Computed values

Calculations on the band of the O-H stretch of weakly hydrogen-bonded OH bonded to Si (the higher in wavenumber of 2 such; one mode per cell) at the reacting site after the step Hf-O-H* + HfCl4 → Hf-O-HfCl3* + HCl (earlier: HfCl4 binds at O-H and loses Cl as HCl, then H2O replaces the grafted group's Cl with OH, releasing HCl (three times)) on α-cristobalite SiO2(101) surface with 4.9 single silanol groups per nm² (1.6 nm² cell) with rev-vdW-DF2 (remark: the product may have lower forms) yield a mean length of the stretching bonds of 0.979 Å.
With binary-encounter-Bethe (BEB) theory on Hartree-Fock orbitals with an ωB97M-V threshold, we obtain for gaseous GeF3 (name: trifluorogermyl radical) (remark: not checked against measurements) an electron-impact ionization rate coefficient (Maxwellian electrons, kT = 2 eV) of 2.3e-17 m³/s, an electron-impact ionization rate coefficient (Maxwellian electrons, kT = 3 eV) of 2.7e-16 m³/s, an electron-impact ionization rate coefficient (Maxwellian electrons, kT = 5 eV) of 2.7e-15 m³/s and an electron-impact ionization rate coefficient (Maxwellian electrons, kT = 10 eV) of 2.1e-14 m³/s.
With scalar-relativistic Hartree-Fock, we obtain for an isolated pair of neutral Si and Sc atoms (lowest electronic state found, head-on collision, by centre-of-mass energy) (remark: not checked against measurements) a distance of closest approach (at 1 eV) of 2.046 Å, a distance of closest approach (at 3 eV) of 1.873 Å, a distance of closest approach (at 10 eV) of 1.523 Å, a distance of closest approach (at 30 eV) of 1.229 Å, a distance of closest approach (at 100 eV) of 0.947 Å and a distance of closest approach (at 300 eV) of 0.672 Å.
With HSE06 on r²SCAN geometries, we obtain for an In atom (bonded to 5 O; 3.63 Å from the defect) at interstitial H (charge -1; as H on metal; nearest metals Zn at 1.7 Å, Zn at 1.8 Å, Ga at 3.3 Å, In at 3.5 Å and In at 3.6 Å) in low-density amorphous InGaZnO4 (5.24 g/cm³) (remark: such values missed their lab check, which had only other elements; a learned potential made the glass; usually not the lowest form at this charge; includes a lasting rearrangement of the glass) a quadrupole coupling C_Q of ¹¹⁵In of -361 MHz.
Calculations on the reaction of adsorbed TiH(CH3)Cl2 with adsorbed H to give adsorbed Ti(CH3)Cl2 and adsorbed H2 on Al-terminated γ-TiAl(110) with RPBE//rev-vdW-DF2 (remark: this method puts whole depositions too far uphill; may include the slab's own magnetism) yield a reaction energy (each species adsorbed separately) of 0.81 eV.
Calculations on a regular As-As bond with added F near the interface of Al2O3 on As-terminated In0.5Ga0.5As(001) (1.2 Å into the In0.5Ga0.5As from interface 1, the upper As-terminated (001) face of In0.5Ga0.5As against Al2O3) with r2SCAN meta-GGA (remark: one site in one model; the passivant doesn't stay bonded at the defect; includes a wider rearrangement of the stack; not checked against measurements) yield a passivation reaction energy (negative if exothermic) exchanging atoms with F2 molecules (Fermi level at mid-gap of In0.5Ga0.5As) of -4.61 eV and a passivation reaction energy (negative if exothermic) from HF, releasing 1/2 H2 (Fermi level at mid-gap of In0.5Ga0.5As) of -1.79 eV.
With r2SCAN meta-GGA, we obtain for interstitial Mn diffusion in hafnium oxide [#29] (path: the lowest for long-range travel along one line, charge +3) (remark: depends on the cell's size; not checked against measurements) a migration barrier of 2.43 eV and a migration volume (positive if pressure raises the barrier) of 6.8 Å³.
With scalar-relativistic CCSD(T), we obtain for an isolated neutral Al–Ba atom pair (lowest electronic state found, classical scattering by the repulsive part of the potential, by centre-of-mass energy) (remark: not checked against measurements; a point of its curve is missing; less sure, as one determinant describes the pair poorly) a momentum-transfer cross section (at 3000 eV) of 0.586 Å².
Calculations on a surface Mo atom (bonded to 10 Mo, and to Cl of the adsorbate; 0.1 Å above the adsorbate-free surface's top heavy atom) beside intact adsorbed SiMe3Cl on bare Mo(110) surface (coverage 0.89 per nm²) with RPBE ΔSCF on r²SCAN+rVV10 geometries (remark: its lab check passed, but had no case like this; at best metastable, as a reacted form is lower) yield a core-level Mo 3d5/2 binding energy (from the Fermi level, calibrated to one measured line) of 227.75 eV and a core-level Mo 3d5/2 binding-energy shift (relative to the substrate's own line) of -0.15 eV.
With scalar-relativistic r²SCAN, we obtain for an isolated neutral F–I atom pair (lowest electronic state found, the interaction energy over the bare nuclei's repulsion) (remark: not checked against measurements) a screening function (1.8 Å apart) of -0.000741.
Calculations on Sn at a substitutional site neighboring a Fe interstitial defect in silicon (charge +1, spin 3/2, about C2v symmetry, nucleus: Si with 4 Si at 2.33 to 2.36 Å, 4.8 Å from the atom with the most spin, mean of 2 alike) with PBEsol on HSE06 geometries yield a net spin on the atom (in its Voronoi cell) of 0.022 electrons.
With PBE0-D3(BJ), we obtain for the gas-phase reaction PtCl2 → PtCl + Cl (remark: spin-orbit coupling is treated only roughly) a Pt-Cl distance to the leaving ligand in the reactant of 2.145 Å, a total Wiberg-Mayer bond order to the leaving ligand of 0.94, a relaxed force constant of the bond that breaks of 319 N/m, a Bader charge on the leaving ligand in the reactant of -0.30 e and an electronic dissociation energy to unrelaxed fragments of 368 kJ/mol.
With a mean-field microkinetic model on rev-vdW-DF2 (worse than guessing on published processes), we obtain for the thermal ALD cycle CoH(PF3)4 → purge → SiHCl3 → purge → H2 → purge for CoSi on the Co/Si-terminated (100) surface of CoSi (doses: 10 Pa for 2 s then 100 Pa for 10 s then 100 Pa for 10 s, with 5 s purges) (remark: this model missed its lab check; growth from the precursor alone may be false; no growth of CoSi; that may be false, as this functional puts deposition too far uphill; not yet steady) a net Co growth per cycle (100 °C) of 0.00 atoms/nm² and a net Si growth per cycle (100 °C) of 0.015 atoms/nm².
With ωB97M-V//ωB97X-D3(BJ), we obtain for the gas-phase dissociation SnCl3(acac)⁻ → SnCl3⁻ + acac (acac: acetylacetonato) (remark: not checked against measurements) a dissociation energy at 0 K of 1.00 eV.
With PBEsol ΔSCF on r²SCAN+rVV10 geometries, we obtain for a C atom (bonded to 2 C and O, and to Ti of the surface) of intact adsorbed hexafluoroacetylacetone (enol) on bare TiN(100) (coverage 0.86 per nm²) (remark: its lab check passed, but had no case like this; at best metastable, as a reacted form is lower) a core-level C 1s binding energy (from the Fermi level, calibrated to one measured line) of 285.99 eV.
Calculations on gaseous Mo(MeCp)(CO)2⁻ (singlet, anion of: dicarbonyl(methylcyclopentadienyl)molybdenum) with ωB97X-D3(BJ) yield a shortest Mo-C distance (center to ligand) of 1.909 Å, a longest Mo-C distance (center to ligand) of 2.460 Å, a C-Mo-C angle of 88 degrees, a smallest C-Mo-MeCp angle of 122 degrees and a largest C-Mo-MeCp angle of 123 degrees.
Calculations on a surface Ru atom (bonded to 12 Ru; 2.1 Å below the surface's top heavy atom; one of 16 alike) of Ru(0001)-(1×1)-H with H in all fcc hollows with r²SCAN ΔSCF on r²SCAN+rVV10 geometries yield a core-level Ru 3d5/2 binding energy (from the Fermi level, calibrated to one measured line) of 280.10 eV, a core-level Ru 3d5/2 binding-energy shift (relative to the substrate's own line) of 0.10 eV, an initial-state part of the Ru 3d5/2 shift (relative to the substrate's own line) of 0.12 eV and a final-state (screening) part of the Ru 3d5/2 shift (relative to the substrate's own line) of -0.02 eV.
Calculations on hcp Ru(11-20) with a thin SiO2 capping layer generated by melt-quench (layer of 38 atoms per nm², mean of 2 samples, 80 Å² surface cell) with r²SCAN + Boltzmann transport (remark: this method missed its lab check; a learned potential made the layer) yield a diffuseness 1 - p of electron scattering (share of drift momentum lost, 0 if specular) of 0.823, an added resistivity times thickness per surface of a thick film (averaged over current directions) of 6.34 μΩ cm nm, an added resistivity times thickness per surface of a thick film (current along [0001]) of 3.41 μΩ cm nm and an added resistivity times thickness per surface of a thick film (current along [1-100]) of 9.26 μΩ cm nm.
Calculations on CpH(ads) → Cp(ads) + H(ads) on Ni(111) with harmonic transition-state theory on RPBE//rev-vdW-DF2 yield a log10 of the forward rate constant in s⁻¹ (200 °C) of 10.2, a log10 of the forward rate constant in s⁻¹ (300 °C) of 10.8, a log10 of the forward rate constant in s⁻¹ (400 °C) of 11.1, a log10 of the backward rate constant in s⁻¹ (300 °C, per site at unit coverages) of 5.2 and a log10 of the reaction probability per collision from the gas (300 °C) of -4.8.
With r²SCAN-D4//ωB97X-D3(BJ), we obtain for gas-phase Ru(CO)4⁺ production via e⁻ + Ru(CO)4(N2) → Ru(CO)4⁺ + N2 + 2e⁻ (remark: not checked against measurements) a thermochemical threshold energy at 0 K of 8.15 eV.
With PBEsol ΔSCF on r²SCAN geometries, we obtain for Ge at a substitutional site neighboring a H interstitial defect in carbon [#227] (charge +1, atom: C with 3 C at 1.51 to 1.52 Å and 1 Ge at 1.77 Å, 1.8 Å from the defect) (remark: such values missed their lab check) a core-level C 1s binding-energy shift (relative to the perfect crystal) of -0.36 eV.
With DFT (PBEsol), we obtain for scandium-doped wurtzite GaN (41.7% of cation sites) ((0001) film at +2% biaxial strain, one quasi-random Ga28Sc20N48 cell, uniform polarization reversal through the layered hexagonal structure) a spontaneous polarization (half the charge switched along c) of 98.2 μC/cm².
With RPBE//rev-vdW-DF2, we obtain for the reaction NH2* + O* → NH* + OH* on Si-terminated tetragonal MoSi2(112) (remark: not checked against measurements) a reaction energy (each species adsorbed separately) of -0.04 eV.
With r²SCAN+rVV10, we obtain for ferroelectric orthorhombic (Pca2_1) ZrO2(111) sandwiched between short-circuited Cu(111) electrodes (6 cation planes thick, fcc Cu strained to fit the film, abrupt single-domain model, polarization counted from cubic fluorite, planes counted from the interface that the polarization points away from) (remark: not checked against measurements; the electrode is strained by up to 5.3%) an out-of-plane polar cation-anion offset in cation plane 1 of 0.14 Å, an out-of-plane polar cation-anion offset in cation plane 2 of 0.16 Å, an out-of-plane polar cation-anion offset in cation plane 3 of 0.16 Å, an out-of-plane polar cation-anion offset in cation plane 4 of 0.16 Å, an out-of-plane polar cation-anion offset in cation plane 5 of 0.16 Å and an out-of-plane polar cation-anion offset in cation plane 6 of 0.20 Å.